First-principles data

With DFT (LDA), we obtain for perovskite CaZrO3 ((110) film at 0% biaxial strain, space group P-1, pseudocubic axes a ≤ b) (remark: the same calculation in PBEsol on the r2SCAN+rVV10 structure missed its lab check) an ε$_{∞}$,aa of 4.63, an electronic dielectric constant ε$_{∞}$ along b of 4.71 and an ε$_{∞}$ along c of 4.71.
Calculations on the 8-formula-unit SrTiO$_{3}$ perovskite supercell with 2 Ca substituted for Sr (one quasi-random cell, stress-free, space group Pmm2, pseudocubic axes a ≤ b ≤ c) with DFT-PBEsol (remark: the same calculation in PBEsol on the r2SCAN+rVV10 structure missed its lab check) yield an ε$_{∞}$,aa of 6.20, an electronic dielectric constant ε$_{∞}$ along b of 6.18 and an ε$_{∞}$ along c of 5.84.
With DFT-PBEsol, we obtain for TiO$_{2}$ (anatase) ((100) film at +1% biaxial strain, space group Imma, the ideal anatase cell's axes) (remark: the same calculation in PBEsol on the r2SCAN+rVV10 structure missed its lab check) an ε$_{∞}$,aa of 6.96, an electronic dielectric constant ε$_{∞}$ along b of 6.74 and an ε$_{∞}$ along c of 6.28.
With DFT (LDA), we obtain for perovskite-phase SrTiO$_{3}$ with Ta occupying 1 of the Ti sites and N occupying 1 of the O sites in 4 formula units (lowest arrangement found, stress-free, space group P4, pseudocubic axes a ≤ b ≤ c) (remark: the same calculation in PBEsol on the r2SCAN+rVV10 structure missed its lab check) an ε$_{∞}$,aa of 6.24, an electronic dielectric constant ε$_{∞}$ along b of 6.24 and an ε$_{∞}$ along c of 6.99.
With DFT (LDA), we obtain for perovskite-type NaTaO$_{3}$ (stress-free, space group Pnma, pseudocubic axes a ≤ b ≤ c) (remark: the same calculation in PBEsol on the r2SCAN+rVV10 structure missed its lab check) an ε$_{∞}$,aa of 5.32, an electronic dielectric constant ε$_{∞}$ along b of 5.32 and an ε$_{∞}$ along c of 5.31.
Calculations on perovskite-type PrScO$_{3}$ (stress-free, space group Pnma, pseudocubic axes a ≤ b ≤ c) with PBEsol on r2SCAN+rVV10 geometries (remark: this method missed its lab check) yield an ε$_{∞}$,aa of 4.85, an electronic dielectric constant ε$_{∞}$ along b of 5.07 and an ε$_{∞}$ along c of 5.07.
With PBEsol on r2SCAN+rVV10 geometries, we obtain for (Y + Cl)-doped rutile TiO$_{2}$ (8-f.u. cell, 2 Ti replaced with Y, 2 O replaced with Cl) (lowest arrangement found, stress-free, space group Imma, the ideal rutile cell's axes a ≤ b) (remark: this method missed its lab check) an ε$_{∞}$,aa of 5.98, an electronic dielectric constant ε$_{∞}$ along b of 5.98 and an ε$_{∞}$ along c of 6.42.
Calculations on the 4-formula-unit SrTiO$_{3}$ perovskite supercell with 1 Ba substituted for Sr ((111) film at +2% biaxial strain, space group Pm, pseudocubic axes a ≤ b ≤ c) with DFT (LDA) (remark: the same calculation in PBEsol on the r2SCAN+rVV10 structure missed its lab check; for one orientation of the dopants; its symmetry isn't settled) yield an ε$_{∞}$,aa of 6.00, an electronic dielectric constant ε$_{∞}$ along b of 6.06 and an ε$_{∞}$ along c of 6.06.
Calculations on the 8-formula-unit BaTiO$_{3}$ perovskite supercell with 7 Zr substituted for Ti (one quasi-random cell, stress-free, space group P1, pseudocubic axes a ≤ b ≤ c) with DFT-PBEsol (remark: the same calculation in PBEsol on the r2SCAN+rVV10 structure missed its lab check) yield an ε$_{∞}$,aa of 5.10, an electronic dielectric constant ε$_{∞}$ along b of 5.10 and an ε$_{∞}$ along c of 5.10.
With PBEsol on r2SCAN+rVV10 geometries, we obtain for perovskite SrTiO3 ((001) film at -3% biaxial strain, space group I4cm, pseudocubic axes a ≤ b) (remark: this method missed its lab check) an ε$_{∞}$,aa of 6.17, an electronic dielectric constant ε$_{∞}$ along b of 6.17 and an ε$_{∞}$ along c of 5.51.
With DFT-PBEsol, we obtain for the Ruddlesden-Popper phase Ba$_{2}$HfO$_{4}$ ((001) film at 0% biaxial strain, space group I4/mmm, the ideal Ruddlesden-Popper cell's axes a ≤ b) (remark: the same calculation in PBEsol on the r2SCAN+rVV10 structure missed its lab check) an ε$_{∞}$,aa of 4.40, an electronic dielectric constant ε$_{∞}$ along b of 4.40 and an ε$_{∞}$ along c of 4.54.
With PBEsol on r2SCAN+rVV10 geometries, we obtain for a (100)-oriented TiO$_{2}$/SiO$_{2}$ superlattice in the rutile structure (1 and 1 cation planes in turn, stress-free, space group Cmmm, the ideal rutile cell's axes) (remark: this method missed its lab check) an ε$_{∞}$,aa of 5.29, an electronic dielectric constant ε$_{∞}$ along b of 5.29 and an ε$_{∞}$ along c of 6.55.
Calculations on rutile-phase TiO$_{2}$ ((001) film strained 50% of the way to the lattice of SnO2, space group I-4, the ideal rutile cell's axes a ≤ b) with DFT (LDA) (remark: the same calculation in PBEsol on the r2SCAN+rVV10 structure missed its lab check; its symmetry isn't settled) yield an ε$_{∞}$,aa of 7.08, an electronic dielectric constant ε$_{∞}$ along b of 7.08 and an ε$_{∞}$ along c of 8.86.
Calculations on the Ruddlesden-Popper phase Sr$_{5}$Ti$_{4}$O$_{13}$ ((001) film clamped to the lattice of SrRuO3, space group C2/c, the ideal Ruddlesden-Popper cell's axes a ≤ b) with DFT (LDA) (remark: the same calculation in PBEsol on the r2SCAN+rVV10 structure missed its lab check) yield an ε$_{∞}$,aa of 5.87, an electronic dielectric constant ε$_{∞}$ along b of 5.87 and an ε$_{∞}$ along c of 5.70.
Calculations on perovskite SrTiO3 with 2 Nb for Ti and 1 Sr vacancy in 4 formula units (lowest arrangement found, stress-free, space group C2, pseudocubic axes a ≤ b ≤ c) with DFT-PBEsol (remark: the same calculation in PBEsol on the r2SCAN+rVV10 structure missed its lab check) yield an ε$_{∞}$,aa of 6.04, an electronic dielectric constant ε$_{∞}$ along b of 5.97 and an ε$_{∞}$ along c of 5.76.
With DFT (LDA), we obtain for anatase TiO2 with 2 B for Ti and 1 O vacancy in 12 formula units (lowest arrangement found, stress-free, space group P1, the ideal anatase cell's axes a ≤ b) (remark: the same calculation in PBEsol on the r2SCAN+rVV10 structure missed its lab check) an ε$_{∞}$,aa of 5.79, an electronic dielectric constant ε$_{∞}$ along b of 5.70 and an ε$_{∞}$ along c of 5.38.